Relaxed structures from a DFT study of Fe on Ge's site at the Lomer edge dislocation in Ge (Fd-3m)

They can include metastable forms and reference structures, such as a clean host or a free molecule. Learned potentials proposed many of the starting structures, and made any amorphous part.

The defect in the dipole's cell (FeGe559, net moment 4 μB), relaxed in r2SCAN:
560
Lattice="19.962 -20.1924 -2.0262 19.9653 20.1924 1.9898 0 0 16.0607" pbc="T T T"
Ge 30.612 -4.742 -0.184
Ge 27.793 -0.558 -0.073
Ge 33.439 -0.558 -0.076
Ge 20.053 -18.036 -0.02
Ge 22.155 -16.592 -0.023
Ge 18.18 -16.542 -0.017
Ge 20.503 -12.268 -0.022
Ge 24.508 -12.27 -0.025
Ge 16.6 -12.21 -0.018
Ge 12.662 -12.087 -0.015
Ge 10.646 -10.768 -0.009
Ge 14.672 -10.768 -0.016
Ge 18.573 -10.791 -0.02
Ge 22.509 -10.815 -0.025
Ge 26.571 -10.843 -0.027
Ge 8.639 -6.779 -0.006
Ge 12.638 -6.779 -0.012
Ge 16.521 -6.611 -0.017
Ge 20.403 -6.484 -0.025
Ge 24.446 -6.436 -0.03
Ge 28.593 -6.293 -0.026
Ge 32.63 -6.295 -0.025
Ge 10.64 -5.485 -0.008
Ge 6.772 -5.274 -0.006
Ge 14.509 -5.272 -0.012
Ge 18.361 -5.055 -0.021
Ge 22.346 -5.026 -0.027
Ge 26.421 -4.943 -0.046
Ge 34.801 -4.946 -0.05
Ge 9.392 -1.319 -0.009
Ge 11.885 -1.319 -0.007
Ge 5.635 -0.826 -0.003
Ge 15.642 -0.825 -0.016
Ge 1.607 -0.746 -0.001
Ge 19.678 -0.744 -0.02
Ge 23.726 -0.683 -0.027
Ge 37.497 -0.684 -0.039
Ge 30.617 -3.263 1.905
Ge 32.972 -1.954 1.947
Ge 19.679 -19.444 1.987
Ge 22.341 -15.158 1.986
Ge 18.369 -15.128 1.99
Ge 20.404 -13.694 1.987
Ge 24.428 -13.737 1.983
Ge 16.528 -13.58 1.99
Ge 10.64 -9.431 1.997
Ge 14.667 -9.427 1.991
Ge 18.573 -9.396 1.988
Ge 22.514 -9.361 1.981
Ge 26.578 -9.342 1.983
Ge 30.61 -9.328 1.978
Ge 8.625 -8.112 2.002
Ge 12.661 -8.11 1.996
Ge 16.598 -7.982 1.991
Ge 20.501 -7.913 1.984
Ge 24.512 -7.909 1.977
Ge 28.581 -7.822 1.968
Ge 10.638 -4.182 1.999
Ge 6.862 -3.911 2.002
Ge 14.415 -3.91 1.995
Ge 18.169 -3.638 1.985
Ge 22.162 -3.59 1.979
Ge 26.288 -3.485 1.966
Ge 34.937 -3.489 1.964
Ge 8.865 -2.608 1.998
Ge 12.412 -2.608 2.001
Ge 5.185 -2.224 2.004
Ge 16.094 -2.221 1.993
Ge 20.054 -2.152 1.988
Ge 24.086 -2.104 1.98
Ge 37.137 -2.106 1.966
Ge 28.257 -1.952 1.951
Ge 8.274 1.968 2.002
Ge 13.007 1.967 1.996
Ge 4.109 2.11 2.005
Ge 17.177 2.108 1.993
Ge 21.201 2.153 1.988
Ge 25.147 2.226 1.985
Ge 36.08 2.229 1.974
Ge 28.843 2.598 1.963
Ge 32.388 2.599 1.968
Ge 10.639 3.241 1.998
Ge 6.304 3.495 2.001
Ge 14.979 3.492 1.997
Ge 19.097 3.596 1.995
Ge 23.082 3.645 1.995
Ge 26.841 3.904 1.982
Ge 34.39 3.906 1.974
Ge 30.616 4.175 1.975
Ge 8.624 7.832 1.999
Ge 12.667 7.83 1.997
Ge 16.745 7.917 1.996
Ge 20.751 7.918 1.993
Ge 24.653 7.978 1.986
Ge 28.591 8.104 1.982
Ge 10.645 9.344 1.994
Ge 14.68 9.346 1.996
Ge 18.743 9.371 1.995
Ge 22.681 9.396 1.989
Ge 26.584 9.422 1.987
Ge 24.725 13.578 1.987
Ge 20.849 13.701 1.992
Ge 16.812 13.751 1.993
Ge 22.889 15.132 1.989
Ge 18.91 15.161 1.989
Ge 20.049 -18.038 3.996
Ge 22.152 -16.593 3.992
Ge 18.173 -16.548 3.994
Ge 20.504 -12.267 3.993
Ge 24.507 -12.271 3.991
Ge 16.6 -12.209 3.998
Ge 12.661 -12.088 4.001
Ge 10.646 -10.768 4.006
Ge 14.671 -10.768 3.999
Ge 18.572 -10.791 3.996
Ge 22.51 -10.814 3.99
Ge 26.571 -10.845 3.989
Ge 8.639 -6.779 4.009
Ge 12.639 -6.778 4.003
Ge 16.522 -6.61 3.998
Ge 20.404 -6.485 3.99
Ge 24.442 -6.442 3.986
Ge 28.569 -6.302 3.977
Ge 32.655 -6.305 3.977
Ge 10.639 -5.485 4.007
Ge 6.772 -5.274 4.009
Ge 14.51 -5.272 4.004
Ge 18.363 -5.055 3.995
Ge 22.348 -5.025 3.989
Ge 26.413 -4.943 3.98
Ge 34.809 -4.947 3.976
Ge 30.612 -4.757 3.959
Ge 9.392 -1.319 4.006
Ge 11.885 -1.319 4.008
Ge 5.632 -0.827 4.012
Ge 15.644 -0.826 3.999
Ge 1.601 -0.748 4.013
Ge 19.683 -0.746 3.995
Ge 23.734 -0.69 3.988
Ge 37.489 -0.691 3.976
Ge 27.841 -0.556 3.974
Ge 33.388 -0.557 3.97
Ge 7.861 0.551 4.01
Ge 13.417 0.55 4.004
Ge 3.758 0.691 4.012
Ge 17.526 0.69 4.001
Ge 21.577 0.746 3.997
Ge 25.616 0.829 3.991
Ge 35.615 0.83 3.978
Ge 29.368 1.32 3.98
Ge 31.863 1.319 3.983
Ge 10.643 4.777 4.006
Ge 6.439 4.958 4.009
Ge 14.848 4.955 4.004
Ge 18.91 5.029 4.002
Ge 22.886 5.058 4
Ge 26.743 5.266 3.987
Ge 34.481 5.269 3.981
Ge 30.613 5.476 3.983
Ge 8.593 6.312 4.006
Ge 12.692 6.31 4.004
Ge 16.821 6.45 4.005
Ge 20.85 6.492 4.002
Ge 24.732 6.608 3.995
Ge 28.615 6.772 3.99
Ge 32.614 6.774 3.983
Ge 14.679 10.846 4.007
Ge 18.741 10.825 4.002
Ge 22.68 10.791 3.997
Ge 26.581 10.763 3.994
Ge 24.654 12.207 3.995
Ge 16.743 12.278 3.998
Ge 20.753 12.272 3.998
Ge 12.677 12.368 3.993
Ge 23.076 16.55 3.997
Ge 19.092 16.597 3.997
Ge 21.199 18.037 3.995
Ge 19.679 -19.444 6.004
Ge 22.339 -15.16 6
Ge 18.368 -15.129 6.001
Ge 20.403 -13.695 5.999
Ge 24.425 -13.74 5.997
Ge 16.527 -13.581 6.005
Ge 10.64 -9.431 6.013
Ge 14.667 -9.427 6.006
Ge 18.573 -9.396 6.003
Ge 22.513 -9.362 5.997
Ge 26.58 -9.337 5.995
Ge 30.609 -9.329 5.994
Ge 8.625 -8.112 6.017
Ge 12.66 -8.11 6.011
Ge 16.598 -7.982 6.006
Ge 20.501 -7.913 6
Ge 24.512 -7.908 5.996
Ge 28.588 -7.812 5.994
Ge 10.638 -4.182 6.014
Ge 6.861 -3.911 6.017
Ge 14.415 -3.91 6.01
Ge 18.17 -3.638 6.001
Ge 22.163 -3.592 5.997
Ge 26.284 -3.488 5.994
Ge 34.941 -3.493 5.992
Ge 30.615 -3.244 5.993
Ge 8.865 -2.608 6.013
Ge 12.413 -2.609 6.016
Ge 5.184 -2.224 6.02
Ge 16.095 -2.222 6.008
Ge 20.055 -2.152 6.004
Ge 24.085 -2.103 6
Ge 37.138 -2.106 5.987
Ge 28.253 -1.958 5.996
Ge 32.974 -1.959 5.992
Ge 8.273 1.967 6.017
Ge 13.008 1.967 6.011
Ge 4.106 2.109 6.02
Ge 17.178 2.108 6.007
Ge 21.204 2.152 6.003
Ge 25.159 2.219 5.999
Ge 36.067 2.221 5.988
Ge 28.841 2.603 5.99
Ge 32.389 2.603 5.995
Ge 10.639 3.239 6.013
Ge 6.302 3.494 6.016
Ge 14.98 3.491 6.012
Ge 19.099 3.594 6.01
Ge 23.087 3.639 6.007
Ge 26.841 3.908 5.998
Ge 34.39 3.909 5.99
Ge 30.616 4.178 5.994
Ge 8.623 7.83 6.015
Ge 12.667 7.829 6.013
Ge 16.745 7.916 6.013
Ge 20.75 7.92 6.008
Ge 24.654 7.978 6.002
Ge 28.592 8.103 5.997
Ge 10.645 9.342 6.011
Ge 14.681 9.344 6.013
Ge 18.743 9.372 6.009
Ge 22.682 9.396 6.004
Ge 26.586 9.421 6.002
Ge 24.724 13.578 6.002
Ge 16.817 13.744 6.008
Ge 20.848 13.701 6.007
Ge 22.888 15.132 6.004
Ge 18.908 15.162 6.005
Ge 20.052 -18.037 8.012
Ge 22.154 -16.593 8.007
Ge 18.178 -16.543 8.007
Ge 20.503 -12.268 8.008
Ge 24.507 -12.272 8.002
Ge 16.6 -12.21 8.013
Ge 12.662 -12.087 8.016
Ge 10.646 -10.768 8.022
Ge 14.672 -10.768 8.014
Ge 18.572 -10.791 8.011
Ge 22.509 -10.815 8.005
Ge 26.57 -10.845 8.001
Ge 8.639 -6.779 8.024
Ge 12.639 -6.778 8.018
Ge 16.522 -6.61 8.013
Ge 20.404 -6.485 8.006
Ge 24.441 -6.442 8.005
Ge 28.569 -6.302 8.011
Ge 32.654 -6.304 8.01
Ge 10.639 -5.485 8.022
Ge 6.771 -5.274 8.024
Ge 14.51 -5.272 8.019
Ge 18.363 -5.055 8.011
Ge 22.348 -5.025 8.008
Ge 26.412 -4.944 8.01
Ge 34.809 -4.947 8.007
Ge 30.611 -4.756 8.028
Ge 9.392 -1.319 8.021
Ge 11.885 -1.32 8.023
Ge 5.632 -0.827 8.027
Ge 15.644 -0.826 8.014
Ge 1.601 -0.748 8.03
Ge 19.683 -0.746 8.011
Ge 23.733 -0.689 8.009
Ge 37.489 -0.692 7.998
Ge 27.841 -0.557 8.016
Ge 33.387 -0.557 8.012
Ge 7.861 0.55 8.024
Ge 13.417 0.55 8.019
Ge 3.757 0.691 8.028
Ge 17.526 0.69 8.016
Ge 21.577 0.747 8.014
Ge 25.615 0.829 8.011
Ge 35.614 0.829 7.998
Ge 29.368 1.319 8.002
Ge 31.863 1.319 8.006
Ge 10.643 4.775 8.021
Ge 6.438 4.957 8.023
Ge 14.848 4.954 8.019
Ge 18.911 5.028 8.016
Ge 22.886 5.058 8.011
Ge 26.743 5.266 8.006
Ge 34.481 5.269 8
Ge 30.612 5.476 8.004
Ge 8.593 6.31 8.021
Ge 12.692 6.308 8.02
Ge 16.823 6.447 8.018
Ge 20.85 6.492 8.015
Ge 24.732 6.607 8.01
Ge 28.615 6.772 8.006
Ge 32.613 6.773 7.999
Ge 18.741 10.824 8.017
Ge 22.679 10.791 8.012
Ge 26.581 10.763 8.009
Ge 14.676 10.852 8.019
Ge 24.653 12.207 8.01
Ge 16.743 12.279 8.018
Ge 20.752 12.273 8.014
Ge 12.668 12.378 8.02
Ge 23.075 16.549 8.013
Ge 19.091 16.595 8.015
Ge 21.198 18.037 8.011
Ge 19.683 -19.444 10.019
Ge 22.341 -15.158 10.015
Ge 18.368 -15.129 10.018
Ge 20.403 -13.695 10.015
Ge 24.428 -13.737 10.012
Ge 16.527 -13.581 10.021
Ge 10.64 -9.431 10.028
Ge 14.667 -9.427 10.021
Ge 18.573 -9.396 10.018
Ge 22.513 -9.362 10.013
Ge 26.577 -9.343 10.007
Ge 30.608 -9.328 10.01
Ge 8.624 -8.112 10.032
Ge 12.66 -8.11 10.027
Ge 16.598 -7.982 10.021
Ge 20.5 -7.913 10.015
Ge 24.512 -7.91 10.015
Ge 28.579 -7.823 10.02
Ge 10.638 -4.182 10.029
Ge 6.862 -3.911 10.032
Ge 14.415 -3.91 10.025
Ge 18.169 -3.638 10.016
Ge 22.162 -3.59 10.014
Ge 26.288 -3.485 10.022
Ge 34.937 -3.489 10.02
Ge 8.865 -2.608 10.029
Ge 12.412 -2.608 10.031
Ge 5.185 -2.224 10.035
Ge 16.094 -2.221 10.024
Ge 20.054 -2.152 10.02
Ge 24.086 -2.104 10.021
Ge 37.137 -2.107 10.007
Ge 28.256 -1.952 10.04
Ge 32.971 -1.954 10.037
Ge 8.273 1.967 10.032
Ge 13.007 1.967 10.026
Ge 4.108 2.11 10.035
Ge 17.176 2.108 10.022
Ge 21.2 2.153 10.019
Ge 25.147 2.226 10.013
Ge 36.078 2.229 10.003
Ge 28.842 2.598 10.018
Ge 32.388 2.599 10.022
Ge 10.639 3.239 10.028
Ge 6.303 3.494 10.031
Ge 14.979 3.491 10.027
Ge 19.097 3.595 10.025
Ge 23.081 3.645 10.018
Ge 26.841 3.904 10.014
Ge 34.39 3.906 10.006
Ge 30.615 4.174 10.013
Ge 8.623 7.83 10.028
Ge 12.667 7.829 10.027
Ge 16.745 7.916 10.024
Ge 20.75 7.918 10.022
Ge 24.653 7.978 10.017
Ge 28.591 8.104 10.013
Ge 10.645 9.342 10.03
Ge 14.681 9.344 10.025
Ge 18.743 9.371 10.025
Ge 22.681 9.396 10.019
Ge 26.584 9.421 10.017
Ge 24.724 13.578 10.017
Ge 16.817 13.744 10.028
Ge 20.848 13.701 10.023
Ge 22.888 15.132 10.02
Ge 18.908 15.162 10.024
Ge 30.615 -3.264 10.082
Ge 20.053 -18.035 12.026
Ge 22.155 -16.592 12.022
Ge 18.177 -16.544 12.025
Ge 20.503 -12.268 12.024
Ge 24.508 -12.271 12.019
Ge 16.6 -12.209 12.028
Ge 12.662 -12.087 12.031
Ge 10.646 -10.769 12.036
Ge 14.672 -10.768 12.029
Ge 18.573 -10.791 12.026
Ge 22.509 -10.815 12.021
Ge 26.571 -10.843 12.018
Ge 8.639 -6.779 12.039
Ge 12.638 -6.778 12.033
Ge 16.521 -6.61 12.028
Ge 20.403 -6.484 12.021
Ge 24.446 -6.436 12.02
Ge 28.592 -6.295 12.012
Ge 32.63 -6.295 12.013
Ge 10.639 -5.485 12.037
Ge 6.772 -5.274 12.04
Ge 14.509 -5.272 12.034
Ge 18.361 -5.055 12.026
Ge 22.346 -5.026 12.023
Ge 26.42 -4.944 12.036
Ge 34.8 -4.946 12.033
Ge 9.392 -1.319 12.037
Ge 11.885 -1.32 12.039
Ge 5.635 -0.826 12.043
Ge 15.642 -0.825 12.03
Ge 1.606 -0.746 12.044
Ge 19.678 -0.744 12.025
Ge 23.725 -0.682 12.024
Ge 37.496 -0.685 12.013
Ge 7.862 0.551 12.04
Ge 13.416 0.551 12.034
Ge 3.76 0.692 12.043
Ge 17.522 0.691 12.031
Ge 21.571 0.747 12.028
Ge 25.605 0.84 12.016
Ge 35.624 0.839 12.004
Ge 29.362 1.293 12.019
Ge 31.87 1.292 12.022
Ge 10.643 4.776 12.036
Ge 6.439 4.958 12.038
Ge 14.847 4.955 12.034
Ge 18.909 5.03 12.031
Ge 22.886 5.057 12.027
Ge 26.742 5.265 12.021
Ge 34.482 5.268 12.015
Ge 30.613 5.48 12.017
Ge 8.593 6.312 12.037
Ge 12.692 6.31 12.035
Ge 16.821 6.45 12.033
Ge 20.85 6.491 12.031
Ge 24.731 6.607 12.025
Ge 28.613 6.772 12.021
Ge 32.615 6.774 12.014
Ge 14.678 10.847 12.031
Ge 18.741 10.824 12.033
Ge 22.679 10.791 12.027
Ge 26.581 10.763 12.024
Ge 24.653 12.207 12.025
Ge 16.742 12.278 12.037
Ge 20.752 12.273 12.03
Ge 12.675 12.369 12.046
Ge 23.076 16.549 12.029
Ge 19.092 16.597 12.033
Ge 21.199 18.037 12.027
Ge 27.791 -0.558 12.063
Ge 33.436 -0.559 12.06
Ge 30.609 -4.743 12.17
Ge 19.685 -19.444 14.033
Ge 22.342 -15.158 14.03
Ge 18.369 -15.129 14.033
Ge 20.404 -13.695 14.031
Ge 24.428 -13.737 14.028
Ge 16.528 -13.581 14.035
Ge 10.64 -9.431 14.043
Ge 14.667 -9.427 14.036
Ge 18.573 -9.396 14.033
Ge 22.514 -9.361 14.027
Ge 26.58 -9.339 14.026
Ge 30.609 -9.321 14.025
Ge 8.624 -8.112 14.048
Ge 12.66 -8.11 14.042
Ge 16.598 -7.981 14.037
Ge 20.501 -7.913 14.03
Ge 24.512 -7.909 14.026
Ge 28.579 -7.813 14.024
Ge 10.638 -4.182 14.044
Ge 6.863 -3.911 14.047
Ge 14.413 -3.91 14.041
Ge 18.163 -3.637 14.031
Ge 22.15 -3.587 14.027
Ge 26.277 -3.444 14.024
Ge 34.947 -3.446 14.023
Fe 30.615 -3.094 14.023
Ge 8.866 -2.608 14.044
Ge 12.412 -2.608 14.047
Ge 16.091 -2.221 14.038
Ge 20.046 -2.152 14.035
Ge 24.071 -2.108 14.03
Ge 37.152 -2.111 14.018
Ge 28.292 -1.994 14.026
Ge 32.935 -1.994 14.024
Ge 8.274 1.968 14.047
Ge 13.007 1.968 14.041
Ge 17.175 2.109 14.038
Ge 21.2 2.154 14.034
Ge 25.148 2.223 14.03
Ge 36.079 2.226 14.018
Ge 28.846 2.598 14.021
Ge 32.384 2.599 14.025
Ge 10.639 3.24 14.044
Ge 6.304 3.495 14.046
Ge 14.979 3.492 14.042
Ge 19.096 3.596 14.04
Ge 23.084 3.643 14.037
Ge 26.842 3.901 14.028
Ge 34.389 3.903 14.021
Ge 30.616 4.177 14.024
Ge 8.623 7.832 14.044
Ge 12.666 7.83 14.042
Ge 16.744 7.917 14.041
Ge 20.75 7.918 14.038
Ge 24.653 7.978 14.032
Ge 28.59 8.104 14.027
Ge 10.644 9.344 14.047
Ge 14.68 9.346 14.042
Ge 18.743 9.371 14.041
Ge 22.681 9.396 14.035
Ge 26.584 9.422 14.033
Ge 24.725 13.578 14.032
Ge 20.849 13.701 14.038
Ge 16.812 13.751 14.043
Ge 22.889 15.132 14.036
Ge 18.909 15.162 14.04
Ge 5.188 -2.224 14.05
Ge 4.109 2.111 14.05
Ge 13.416 0.551 16.049
Ge 17.523 0.691 16.046
Ge 21.572 0.747 16.043
Ge 25.606 0.839 16.046
Ge 35.625 0.841 16.033
Ge 29.363 1.292 16.024
Ge 31.87 1.292 16.028
Ge 14.847 4.955 16.049
Ge 18.909 5.03 16.046
Ge 22.886 5.057 16.043
Ge 26.742 5.265 16.033
Ge 34.482 5.268 16.027
Ge 30.613 5.48 16.03
Ge 16.821 6.451 16.049
Ge 20.85 6.491 16.047
Ge 24.731 6.607 16.04
Ge 28.613 6.772 16.036
Ge 32.615 6.774 16.029
Ge 18.741 10.825 16.048
Ge 22.679 10.791 16.042
Ge 26.581 10.763 16.039
Ge 14.676 10.85 16.05
Ge 24.654 12.207 16.04
Ge 16.743 12.278 16.048
Ge 20.752 12.273 16.045
Ge 19.104 16.6 16.046
Ge 23.081 16.55 16.043
Ge 21.207 18.038 16.042
Ge 7.863 0.551 16.055
Ge 3.761 0.692 16.058
Ge 10.643 4.777 16.051
Ge 6.439 4.958 16.054
Ge 8.593 6.312 16.052
Ge 12.692 6.311 16.05
Ge 12.677 12.378 16.051
